First-principles data

GGA-PBEsol gives Cl at the Σ13 (431) symmetric tilt boundary with a [1̄11] tilt axis in bcc molybdenum (0.99 solutes per nm² of boundary) (remark: the same calculation in r2SCAN missed its lab check) an E_seg at the most stable site (reference: most stable site in bulk Mo, negative = bound) of -1.50 eV.